Relaxed structures from a DFT study of B on Si's site at the Si core of the 90° Shockley partial in SiC (F-43m)

They can include metastable forms and reference structures, such as a clean host or a free molecule. Learned potentials proposed many of the starting structures, and made any amorphous part.

The defect in the dipole's cell (BC288Si287, charge -1), relaxed in r2SCAN:
576
Lattice="15.0888 -15.1411 0.0158 16.9147 15.1411 -0.0209 0 0 12.3218" pbc="T T T"
C 8.442 -7.876 0.016
C 13.824 -7.884 0.007
Si 15.609 -7.254 0.006
C 15.646 -5.365 0.005
C 20.928 -5.386 0.005
Si 22.7 -4.79 0.021
Si 12.092 -4.715 0.003
Si 17.433 -4.737 0.002
C 22.754 -2.902 0.022
C 27.847 -2.916 0.005
C 12.201 -2.835 0.002
Si 14.032 -2.194 0.001
C 14.31 -0.316 0.003
C 16.278 2.21 -0.004
C 27.268 2.16 0.003
Si 12.811 2.886 -0.004
C 18.153 4.734 -0.002
C 23.548 4.686 0.026
C 12.864 4.76 0.003
Si 25.35 5.338 0.003
Si 9.344 5.389 -0.006
Si 14.624 5.373 0
Si 19.948 5.358 0.002
C 9.339 7.245 0.001
C 14.636 7.255 0.004
C 19.967 7.257 -0.001
Si 11.103 7.85 0.019
Si 16.4 7.888 -0.003
Si 21.756 7.896 0.003
C 11.082 9.715 0.046
C 16.366 9.777 -0.007
C 21.733 9.799 -0.008
Si 12.828 10.354 0.003
Si 18.132 10.414 -0.011
Si 23.542 2.759 0.063
Si 24.524 -2.325 0.168
C 25.057 -0.499 0.604
C 26.593 -0.493 1.313
Si 8.789 0.528 1.296
C 13.055 -12.934 1.542
Si 14.818 -12.296 1.545
C 14.74 -10.407 1.546
C 20.031 -10.367 1.534
Si 16.509 -9.773 1.545
C 11.129 -7.883 1.548
C 16.493 -7.887 1.544
C 21.774 -7.876 1.544
Si 12.931 -7.252 1.549
Si 18.265 -7.257 1.542
C 12.968 -5.354 1.549
C 18.295 -5.374 1.542
C 7.547 -5.286 1.544
Si 20.068 -4.757 1.545
Si 9.368 -4.652 1.516
Si 14.773 -4.729 1.546
C 20.151 -2.871 1.538
C 3.826 -2.811 1.55
C 14.881 -2.839 1.547
C 9.409 -2.732 1.47
Si 16.696 -2.207 1.538
Si 11.338 -2.143 1.517
C 22.173 -0.382 1.487
C 11.709 -0.3 1.526
C 16.94 -0.321 1.526
Si 13.463 0.32 1.532
Si 18.76 0.309 1.498
Si 30.184 0.313 1.502
C 3.258 2.23 1.53
C 13.639 2.214 1.536
C 18.959 2.199 1.526
C 8.426 2.351 1.504
Si 26.269 2.731 1.55
Si 15.415 2.843 1.536
Si 20.792 2.805 1.531
Si 4.983 2.903 1.52
Si 10.193 2.927 1.524
C 15.492 4.734 1.54
C 20.845 4.711 1.54
C 26.243 4.67 1.537
C 10.217 4.79 1.542
Si 6.696 5.409 1.52
Si 11.985 5.373 1.543
Si 17.27 5.366 1.538
C 17.289 7.259 1.538
C 22.666 7.258 1.547
Si 13.746 7.87 1.545
Si 19.07 7.893 1.538
C 13.715 9.749 1.546
C 19.041 9.789 1.532
Si 15.464 10.396 1.533
Si 20.823 10.436 1.532
C 15.376 12.283 1.519
Si 17.117 12.931 1.516
C 16.906 14.823 1.502
Si 11.131 -9.799 1.551
Si 23.546 -7.294 1.553
Si 7.543 -7.22 1.557
C 23.543 -5.444 1.56
Si 25.292 -4.839 1.624
Si 21.925 -2.274 1.552
Si 26.967 -2.329 1.552
Si 5.611 -2.129 1.554
C 5.328 -0.246 1.569
Si 3.495 0.346 1.551
Si 22.652 5.333 1.565
C 11.988 7.241 1.555
C 25.265 -2.995 1.713
C 24.383 2.109 1.654
Si 23.92 0.233 1.867
Si 8.597 -2.099 3.042
C 9.083 -0.283 2.97
C 29.286 -0.335 3.003
Si 21.34 0.268 3.017
Si 27.405 0.266 2.959
Si 7.566 2.963 3.038
C 15.714 -12.927 3.085
Si 17.465 -12.287 3.089
C 12.051 -10.42 3.087
C 17.395 -10.403 3.086
Si 13.836 -9.782 3.086
Si 19.151 -9.762 3.084
C 8.44 -7.877 3.095
C 13.825 -7.888 3.086
C 19.133 -7.89 3.085
Si 15.61 -7.257 3.085
Si 20.895 -7.273 3.085
Si 10.236 -7.224 3.086
C 15.648 -5.369 3.084
C 20.904 -5.416 3.086
C 10.255 -5.3 3.077
Si 22.67 -4.846 3.092
Si 12.079 -4.698 3.087
Si 17.434 -4.74 3.083
Si 6.649 -4.626 3.091
C 22.678 -3.02 3.088
C 17.538 -2.852 3.079
C 27.851 -2.903 3.099
C 12.161 -2.803 3.094
C 6.639 -2.661 3.089
Si 2.87 -2.196 3.082
Si 14.015 -2.188 3.085
Si 19.326 -2.226 3.076
C 2.626 -0.306 3.074
C 14.275 -0.305 3.098
C 19.548 -0.337 3.055
Si 0.829 0.323 3.062
Si 10.86 0.34 3.068
Si 16.088 0.321 3.078
C 11.009 2.231 3.063
C 16.279 2.21 3.075
C 21.657 2.157 3.094
C 27.244 2.165 3.061
C 5.814 2.352 3.074
Si 12.781 2.847 3.072
Si 18.08 2.838 3.071
Si 29.034 2.821 3.057
C 12.843 4.731 3.083
C 18.156 4.734 3.076
C 23.544 4.685 3.126
C 7.573 4.814 3.059
Si 25.35 5.334 3.085
Si 9.341 5.396 3.076
Si 14.613 5.358 3.08
Si 19.953 5.359 3.08
C 14.627 7.242 3.083
C 9.338 7.252 3.084
C 19.975 7.265 3.078
Si 11.106 7.844 3.101
Si 16.394 7.881 3.078
Si 21.769 7.91 3.083
C 11.092 9.699 3.128
C 16.36 9.77 3.074
C 21.76 9.832 3.073
Si 12.828 10.357 3.092
Si 18.124 10.407 3.07
C 18.027 12.296 3.06
Si 14.469 12.916 3.051
Si 6.016 0.501 3.203
Si 23.531 2.76 3.183
Si 24.358 -2.348 3.265
C 23.847 -0.513 3.729
Si 8.089 0.511 4.295
C 22.307 -0.502 4.402
C 26.737 -0.38 4.544
C 13.037 -12.938 4.619
Si 14.808 -12.301 4.624
C 14.735 -10.411 4.627
C 20.027 -10.365 4.635
Si 11.149 -9.777 4.628
Si 16.505 -9.776 4.627
C 11.139 -7.869 4.625
C 16.49 -7.89 4.626
C 21.776 -7.877 4.627
Si 18.262 -7.262 4.626
Si 23.547 -7.286 4.639
Si 7.541 -7.223 4.636
Si 12.936 -7.245 4.625
C 12.972 -5.351 4.622
C 18.29 -5.382 4.625
C 23.545 -5.43 4.645
C 7.545 -5.291 4.634
Si 20.062 -4.77 4.625
Si 9.363 -4.655 4.631
Si 14.775 -4.728 4.622
C 20.138 -2.895 4.62
C 3.805 -2.83 4.62
C 14.884 -2.84 4.62
C 9.398 -2.732 4.637
Si 21.908 -2.33 4.61
Si 26.961 -2.273 4.629
Si 16.696 -2.207 4.618
Si 5.573 -2.137 4.63
C 16.932 -0.321 4.615
Si 3.419 0.336 4.637
Si 13.424 0.336 4.644
Si 18.737 0.312 4.599
Si 30.155 0.31 4.565
C 3.249 2.229 4.621
C 13.629 2.219 4.62
C 18.945 2.204 4.614
C 8.428 2.324 4.566
Si 15.414 2.842 4.615
Si 20.772 2.819 4.619
Si 26.339 2.81 4.634
Si 4.975 2.907 4.623
Si 10.189 2.892 4.602
C 15.489 4.732 4.62
C 20.837 4.721 4.625
C 26.279 4.715 4.619
C 10.212 4.763 4.612
Si 22.645 5.344 4.647
Si 6.697 5.403 4.605
Si 11.98 5.363 4.625
Si 17.27 5.362 4.617
C 11.985 7.232 4.638
C 17.287 7.255 4.618
C 22.662 7.263 4.628
Si 13.745 7.863 4.625
Si 19.067 7.887 4.618
C 13.716 9.74 4.626
C 19.035 9.78 4.611
Si 15.462 10.395 4.613
Si 20.814 10.425 4.611
C 15.37 12.285 4.599
Si 17.111 12.931 4.597
C 16.89 14.824 4.576
Si 25.301 -4.829 4.682
C 25.28 -2.975 4.737
Si 11.294 -2.148 4.651
C 5.16 -0.278 4.688
C 11.573 -0.268 4.689
C 24.558 2.143 4.738
Si 24.99 0.259 4.951
C 7.8 -0.273 6.003
Si 21.513 0.259 6.045
Si 8.314 -2.121 6.114
C 19.637 -0.339 6.097
C 29.362 -0.339 6.122
Si 16.087 0.319 6.15
Si 27.569 0.264 6.078
C 21.69 2.158 6.135
C 5.871 2.259 6.143
Si 7.587 2.934 6.117
C 7.575 4.789 6.136
C 18.029 12.299 6.142
Si 14.471 12.907 6.14
C 15.705 -12.928 6.167
Si 17.456 -12.285 6.17
C 12.053 -10.413 6.17
C 17.393 -10.4 6.169
Si 13.837 -9.778 6.168
Si 19.151 -9.758 6.172
C 8.442 -7.877 6.176
C 13.824 -7.885 6.166
C 19.139 -7.881 6.17
Si 15.609 -7.255 6.166
Si 20.907 -7.262 6.169
Si 10.24 -7.232 6.167
C 15.647 -5.366 6.164
C 20.928 -5.386 6.17
C 10.269 -5.32 6.159
Si 22.7 -4.79 6.183
Si 6.597 -4.681 6.175
Si 12.09 -4.71 6.164
Si 17.434 -4.737 6.163
C 22.754 -2.903 6.183
C 27.846 -2.918 6.166
C 6.516 -2.787 6.175
C 12.191 -2.82 6.163
C 17.542 -2.848 6.158
Si 2.875 -2.195 6.168
Si 14.03 -2.197 6.162
Si 19.338 -2.223 6.151
C 2.611 -0.308 6.183
C 14.286 -0.315 6.163
Si 0.809 0.322 6.159
Si 6.032 0.371 6.21
C 16.273 2.209 6.157
C 27.267 2.159 6.163
C 11.059 2.337 6.16
Si 18.074 2.841 6.153
Si 23.543 2.759 6.223
Si 29.043 2.832 6.152
Si 12.813 2.889 6.162
C 18.151 4.733 6.159
C 23.548 4.685 6.187
C 12.861 4.759 6.167
Si 25.351 5.337 6.163
Si 9.342 5.381 6.152
Si 14.623 5.372 6.163
Si 19.947 5.356 6.164
C 9.338 7.238 6.159
C 14.633 7.252 6.165
C 19.965 7.255 6.161
Si 11.102 7.846 6.18
Si 16.397 7.885 6.159
Si 21.754 7.893 6.166
C 11.081 9.712 6.207
C 16.362 9.774 6.154
C 21.729 9.794 6.155
Si 12.827 10.352 6.164
Si 18.126 10.409 6.151
Si 24.524 -2.325 6.329
Si 10.887 0.49 6.307
C 25.058 -0.5 6.764
Si 8.774 0.508 7.38
C 26.592 -0.494 7.474
C 9.401 -2.709 7.636
C 22.173 -0.382 7.647
C 8.444 2.321 7.639
C 13.051 -12.935 7.705
Si 14.814 -12.295 7.708
C 14.737 -10.407 7.708
C 20.035 -10.397 7.706
Si 11.131 -9.799 7.712
Si 16.506 -9.772 7.708
C 11.129 -7.883 7.709
C 16.491 -7.886 7.706
C 21.774 -7.897 7.706
Si 12.932 -7.253 7.707
Si 18.263 -7.257 7.708
Si 23.543 -7.303 7.713
Si 7.545 -7.223 7.718
C 23.541 -5.451 7.719
C 12.97 -5.357 7.705
C 18.294 -5.374 7.705
C 7.55 -5.293 7.706
Si 20.068 -4.757 7.707
Si 14.774 -4.73 7.705
Si 9.366 -4.643 7.679
C 20.151 -2.871 7.699
C 3.824 -2.805 7.713
C 14.885 -2.84 7.703
Si 21.925 -2.274 7.713
Si 26.966 -2.331 7.713
Si 16.699 -2.206 7.696
Si 11.332 -2.149 7.695
C 16.949 -0.321 7.677
Si 3.463 0.349 7.717
Si 13.488 0.325 7.723
Si 18.765 0.309 7.653
Si 30.174 0.312 7.668
C 3.254 2.229 7.69
C 13.639 2.217 7.704
C 18.961 2.199 7.686
Si 26.268 2.73 7.711
Si 15.417 2.845 7.701
Si 20.793 2.805 7.692
Si 4.997 2.865 7.687
Si 10.192 2.939 7.695
C 15.492 4.734 7.702
C 20.846 4.711 7.701
C 26.243 4.67 7.698
C 10.214 4.789 7.703
Si 22.653 5.333 7.726
Si 6.699 5.379 7.684
Si 11.983 5.373 7.708
Si 17.271 5.366 7.7
C 11.985 7.239 7.718
C 17.289 7.259 7.7
C 22.667 7.257 7.708
Si 13.744 7.868 7.707
Si 19.07 7.893 7.699
C 13.713 9.747 7.708
C 19.041 9.79 7.694
Si 15.462 10.393 7.695
Si 20.822 10.438 7.693
C 15.37 12.28 7.682
Si 17.109 12.93 7.68
C 16.887 14.822 7.675
Si 25.29 -4.843 7.785
Si 5.607 -2.115 7.75
C 11.731 -0.297 7.762
C 24.383 2.109 7.815
C 25.264 -2.997 7.873
C 5.333 -0.208 7.85
Si 23.92 0.232 8.027
C 8.952 -0.233 9.125
Si 27.403 0.265 9.122
C 15.715 -12.926 9.246
Si 17.465 -12.284 9.249
C 12.05 -10.42 9.249
C 17.393 -10.403 9.247
Si 13.834 -9.781 9.247
Si 19.153 -9.774 9.245
C 13.824 -7.888 9.246
C 19.133 -7.898 9.245
Si 15.608 -7.256 9.246
Si 20.896 -7.282 9.244
Si 10.235 -7.222 9.247
C 15.647 -5.368 9.244
C 20.904 -5.422 9.246
C 10.257 -5.295 9.237
Si 12.085 -4.706 9.243
Si 17.432 -4.737 9.243
Si 6.653 -4.632 9.249
C 22.677 -3.022 9.249
C 12.177 -2.821 9.244
C 17.538 -2.85 9.239
C 6.649 -2.687 9.242
Si 2.868 -2.192 9.244
Si 14.029 -2.189 9.245
Si 19.326 -2.225 9.236
Si 8.568 -2.07 9.209
C 2.619 -0.304 9.241
C 14.328 -0.31 9.249
C 19.549 -0.336 9.214
C 29.279 -0.336 9.169
Si 0.824 0.324 9.228
Si 16.116 0.321 9.233
Si 21.341 0.268 9.177
B 5.657 0.55 9.246
C 5.816 2.152 9.227
C 11 2.238 9.236
C 16.288 2.211 9.235
C 27.243 2.165 9.223
Si 7.557 2.848 9.203
Si 12.78 2.846 9.244
Si 18.084 2.84 9.231
Si 29.032 2.821 9.219
C 7.559 4.74 9.213
C 12.842 4.732 9.246
C 18.159 4.736 9.237
Si 25.351 5.334 9.246
Si 9.324 5.376 9.238
Si 14.613 5.358 9.243
Si 19.954 5.36 9.241
C 9.327 7.238 9.243
C 14.628 7.243 9.245
C 19.976 7.267 9.238
Si 16.394 7.882 9.24
Si 21.77 7.911 9.243
C 16.361 9.771 9.235
C 21.762 9.833 9.233
Si 18.125 10.409 9.231
C 18.027 12.298 9.221
Si 14.465 12.915 9.214
C 8.441 -7.879 9.256
Si 22.669 -4.85 9.253
C 27.848 -2.905 9.261
Si 10.844 0.342 9.291
C 21.658 2.158 9.255
Si 23.532 2.76 9.344
C 23.545 4.685 9.287
Si 11.1 7.837 9.263
C 11.087 9.693 9.289
Si 12.824 10.354 9.253
Si 24.357 -2.35 9.426
C 23.846 -0.514 9.89
C 22.306 -0.503 10.563
C 5.323 -0.202 10.647
Si 5.609 -2.107 10.738
C 26.735 -0.38 10.706
Si 30.156 0.31 10.728
C 16.891 14.825 10.739
C 13.039 -12.938 10.78
Si 14.81 -12.3 10.785
C 14.734 -10.41 10.788
C 20.038 -10.394 10.781
Si 11.149 -9.776 10.79
Si 16.505 -9.775 10.787
C 11.139 -7.87 10.785
C 16.489 -7.889 10.787
C 21.777 -7.891 10.783
Si 18.261 -7.261 10.783
Si 23.545 -7.292 10.8
Si 7.545 -7.222 10.797
Si 12.937 -7.247 10.786
C 12.973 -5.355 10.782
C 18.289 -5.381 10.784
C 23.543 -5.433 10.805
C 7.551 -5.292 10.791
Si 20.061 -4.771 10.783
Si 25.3 -4.831 10.844
Si 14.776 -4.729 10.784
Si 9.367 -4.642 10.79
C 20.137 -2.895 10.78
C 3.828 -2.806 10.775
C 14.888 -2.842 10.782
C 9.405 -2.708 10.794
Si 21.907 -2.331 10.771
Si 26.96 -2.274 10.791
Si 11.337 -2.154 10.802
Si 16.698 -2.205 10.78
C 11.699 -0.315 10.816
C 16.944 -0.319 10.778
Si 13.472 0.315 10.791
Si 18.742 0.313 10.761
Si 3.475 0.351 10.761
Si 8.753 0.552 10.843
C 3.259 2.232 10.774
C 13.639 2.211 10.779
C 18.949 2.205 10.776
C 8.415 2.366 10.761
Si 15.419 2.841 10.775
Si 20.773 2.821 10.78
Si 26.338 2.81 10.796
Si 5.003 2.868 10.771
Si 10.185 2.921 10.776
C 15.493 4.733 10.78
C 20.839 4.722 10.786
C 26.278 4.715 10.781
C 10.213 4.785 10.772
Si 22.646 5.346 10.808
Si 6.702 5.382 10.758
Si 11.981 5.371 10.788
Si 17.272 5.365 10.778
C 11.987 7.238 10.799
C 17.291 7.258 10.778
C 22.664 7.265 10.789
Si 13.746 7.866 10.786
Si 19.071 7.892 10.778
C 13.717 9.742 10.786
C 19.043 9.79 10.771
Si 15.463 10.396 10.774
Si 20.825 10.438 10.77
C 15.372 12.287 10.76
Si 17.113 12.933 10.758
C 25.279 -2.977 10.899
C 24.557 2.143 10.9
Si 24.989 0.259 11.112
C 7.82 -0.279 12.243
Si 21.512 0.259 12.208
Si 27.569 0.265 12.239
C 15.714 -12.927 12.324
Si 17.465 -12.287 12.327
C 12.054 -10.413 12.331
C 17.397 -10.401 12.326
Si 13.837 -9.777 12.33
Si 19.155 -9.759 12.318
C 19.14 -7.881 12.321
Si 20.908 -7.261 12.323
Si 10.24 -7.232 12.326
C 10.271 -5.321 12.316
Si 6.601 -4.675 12.325
C 6.524 -2.78 12.312
C 17.54 -2.847 12.321
Si 2.892 -2.192 12.321
Si 19.337 -2.223 12.312
Si 8.327 -2.124 12.29
C 2.667 -0.303 12.317
C 19.636 -0.339 12.262
C 29.363 -0.339 12.283
Si 0.836 0.324 12.305
Si 16.094 0.32 12.314
Si 6.083 0.388 12.276
Si 10.805 0.502 12.314
C 21.689 2.159 12.297
C 5.871 2.266 12.315
C 11.061 2.354 12.309
Si 18.076 2.842 12.314
Si 29.045 2.832 12.313
Si 7.576 2.958 12.297
C 7.574 4.807 12.307
C 18.041 12.305 12.3
Si 14.473 12.908 12.301
